formula & system & functional & remark & result \\
\hline
a-HfO2 with an OH site density of 6.7 sites/nm² & reaction O-H* + GaMe3 → O-GaMe2* + CH4 (GaMe3 = trimethylgallium) at a full inhibitor layer of aniline (bound by aniline + OH* → C6H6N* + H2O; 4.2 per nm²), less one molecule per cell,, A = 1.19 nm², P = 10 Pa & transition-state theory on r²SCAN+rVV10 & not checked against measurements; one patch of a glass that a learned potential made; with estimated vibrations & log10 of the rate coefficient for desorption of the gaseous product in s⁻¹ at 250 °C 12.1; log10 of the reactive sticking probability at 250 °C -5.2 \\
α-cristobalite SiO2(101) slab terminated with OCH3 at 4.9 groups/nm² & reaction MoOCl4 → MoOCl4* (with its Mo=O added across a bond of the surface's Si, which opens), 1.63 nm² of surface per supercell & r²SCAN+rVV10 & - & bond distance of the new Mo-O bond in the final state 1.84 Å; bond distance of the new O-Si bond in the final state 1.64 Å \\
clean TiN(100) & reaction MoO2Cl2 → MoO2Cl2* (between the inhibitors) at a full inhibitor layer of isopropanol (bound by iPrOH → C3H7O* + ½ H2; 5.0 per nm²), less one molecule per cell,, 1.78 nm² of surface per supercell & optB88-vdW//r²SCAN+rVV10 & not checked against measurements & energy of the adsorbed products relative to the separated reactants -3.57 eV \\
W(110) (clean surface) & reaction Hf(NMe2)4 → Hf(NMe2)3* + NMe2* (Hf(NMe2)4 = tetrakis(dimethylamido)hafnium) at a full inhibitor layer of aniline (bound by aniline → C6H6N* + ½ H2; 2.7 per nm²), less one molecule per cell,, A = 1.48 nm², P = 10 Pa & transition-state theory on optB88-vdW//r²SCAN+rVV10 & not checked against measurements; from a constrained structure, not a true saddle; with estimated vibrations & log10 of the forward rate constant from the adsorbed state (s⁻¹) at 250 °C -5.7 \\